First-principles data

Ba3P2F4 (space group No. 21); HSE; calculated energy band gap: 1.3 eV
Sc4Zr5S9 (space group P-6m2); r²SCAN+rVV10; crystallographic density Dx: 4.83 g/cm³; E_hull (compound itself excluded from the hull): 18 meV per atom; cohesion energy: 6.14 eV per atom; total DOS at the Fermi energy: 0.23 per eV per atom
BaZnSb2O5 (space group Pna21); the learned potential PET-MAD, at its own relaxed structure and not DFT's; mean atomic volume of the MLFF-optimized structure: 18.07 Å^3/atom; formation energy ΔEf with structures relaxed and evaluated by a machine-learned interatomic potential: -1.764 eV per atom; formation energy with respect to competing phases, with relaxations and energies from the same ML interatomic potential: 142 meV per atom
AgInCr4Se8 (space group F-43m), (100) surface; r²SCAN; surface formation energy: 0.5 J/m2
rock-salt indium antimonide (space group No. 225); r²SCAN+rVV10; crystallographic density Dx: 7.08 g/cm³; cohesion energy: 2.78 eV per atom; total DOS at the Fermi energy: 0.591 per eV per atom; vs experimental value: InSb (F-43m): density 5.78 g/cm³ (300 K); InSb (zincblende, F-43m): cohesive energy 538 kJ/mol (298 K, atomization enthalpy from thermochemical data)
Ag2ZnSiS4 (space group I-42m); HSE; calculated energy band gap: 2.4 eV; vs experimental value: Ag2ZnSiS4 (monoclinic, Pc): band gap 3.28 eV (direct)
CuAl2Sn2P5 (space group C2); r²SCAN+rVV10; mean atomic volume: 22 Å^3/atom
PdGa2O3 (space group R-3m); r²SCAN (remark: the magnetic order is undecided); largest local moment: 0.60 μ_B; saturation magnetisation μ_0M_s: 0.11 T; absolute spin polarisation at the Fermi level: 74 %; energy of the lowest non-ferromagnetic order relative to the ferromagnetic state: 0.0 meV per magnetic atom
Nb2VO5 (space group No. 63); r²SCAN+U; calculated energy band gap: 0.0 eV
Pd2InF7 (space group No. 2); r²SCAN; mean atomic volume: 14 Å^3/atom
Fe2NiPt (space group No. 123); r²SCAN; crystallographic density Dx: 12.00 g/cm³; E_hull (compound itself excluded from the hull): 59 meV per atom; cohesion energy: 5.10 eV per atom; total DOS at the Fermi energy: 0.67 per eV per atom
Pt2IrO6 (space group No. 58); r²SCAN; crystallographic density Dx: 11.66 g/cm³; E_hull (compound itself excluded from the hull): 21 meV per atom; cohesion energy: 4.66 eV per atom; total DOS at the Fermi energy: 0.05 per eV per atom
CuAl2SbO6 (space group No. 146); r²SCAN+rVV10; magnetic moment per atom: 0.0 Bohr magnetons per atom
NaIn3 (space group Pnma), (211) surface; r²SCAN; surface formation energy: 0.4 J/m2
Mn4Ni3Ga (space group P4/mmm); r²SCAN; mean atomic volume: 13 Å^3/atom
Mg3Cd2O5 (space group R-3m); r²SCAN; calculated energy band gap: 2.4 eV
Ag4RuO5 (space group P-1); r²SCAN; crystallographic density Dx: 6.75 g/cm³; E_hull (compound itself excluded from the hull): 50 meV per atom; cohesion energy: 3.62 eV per atom
Sr4Ni3C5 (space group No. 12), treated as non-magnetic; r²SCAN; crystallographic density Dx: 4.59 g/cm³; cohesion energy: 5.12 eV per atom; total DOS at the Fermi energy: 0.206 per eV per atom
ScPtGe2As5 (space group No. 2); r²SCAN+rVV10; mean atomic volume: 22 Å^3/atom
ScAlZrSe5 (space group No. 62); r²SCAN+rVV10; formation enthalpy: -1.5 eV per atom
rutile nickel(II) fluoride (space group No. 136); HSE; average altermagnetic splitting ⟨ΔE⟩ from HSE06: 0.044 eV
CsHgTeO3 (space group R-3m); r²SCAN; modulus of rigidity: 8 GPa; modulus of elasticity in tension: 23 GPa
HfW4C5 (space group No. 160); r²SCAN; bulk modulus B: 362 GPa
LaFeSiH (space group No. 62); r²SCAN; mean atomic volume: 17 Å^3/atom
TiIn2C (space group P3m1); r²SCAN; calculated energy band gap: 0.0 eV
Ca3TiO5 (space group No. 9), treated as non-magnetic; r²SCAN; calculated minimum direct band gap: 3.85 eV
Fe2P3O10Cl (space group No. 5); r²SCAN; mean atomic volume: 16 Å^3/atom
MgSn2Sb2 (space group No. 166), (0001)-oriented surface; r²SCAN+rVV10; surface formation energy: 0.5 J/m2
Nb3Mn3GaGe2 (space group No. 189); DFT-LDA (remark: the magnetic order is undecided); magnetic moment per atom: 0.0 Bohr magnetons per atom
ilmenite-type silver antimonate, gap: G0W0, wavelength: 589, thickness: 500; r²SCAN; calculated Kane energy EP of the lowest direct interband transition: 0.20 eV
Bi3RhZrIr3O14 (space group No. 5), (20-1)-oriented surface; r²SCAN; surface formation energy: 1.2 J/m2
NaSr6BiPo6Te2 (space group Fm-3m); HSE; calculated energy band gap: 1.6 eV